Nb3TeIBr3Cl3 in Cm by r²SCAN+rVV10 -> interlayer slip barrier per unit area 3.26 meV/Å^2, energy barrier for interlayer sliding at the more resistant gap if two exist 3.26 meV/Å^2
Ho3N2 in P-3m1 by r²SCAN+D4 -> interlayer slip barrier per unit area 9.63 meV/Å^2, energy barrier for interlayer sliding at the more resistant gap if two exist 9.63 meV/Å^2
PtTe in R-3m by r²SCAN+D4 -> interlayer slip barrier per unit area 11.82 meV/Å^2, energy barrier for interlayer sliding at the more resistant gap if two exist 11.82 meV/Å^2
AlSi8S in P-3m1 by rev-vdW-DF2 -> interlayer slip barrier per unit area 2.00 meV/Å^2, energy barrier for interlayer sliding at the more resistant gap if two exist 2.00 meV/Å^2
Y₃C₁₂As₂ in P-3m1, No. 164 by rev-vdW-DF2 -> interlayer slip barrier per unit area 2.22 meV/Å^2, energy barrier for interlayer sliding at the more resistant gap if two exist 2.22 meV/Å^2
Nb2SiTe4 in P21/c by r²SCAN+rVV10 -> interlayer slip barrier per unit area 2.10 meV/Å^2, energy barrier for interlayer sliding at the more resistant gap if two exist 2.10 meV/Å^2